{"formula": "bare W(110)", "case": "reaction Hf(NMe2)4 → C8H23HfN4* + H* (by C-H scission; Hf(NMe2)4 = tetrakis(dimethylamido)hafnium) at a full inhibitor layer of pinacolborane (bound by HBpin → BC6H12O2* + ½ H2; 2.7 per nm²), less one molecule per cell,, 1.48 nm² cell", "xc": "r2SCAN+rVV10", "remark": "not checked against measurements", "ΔE‡ relative to the separated reactants [eV]": -0.53, "activation energy Ea referenced to the adsorbed state [eV]": 0.64, "ΔE‡ shift of the TS level by the inhibitor (inhibited − uninhibited, best site on each) [eV]": 3.09}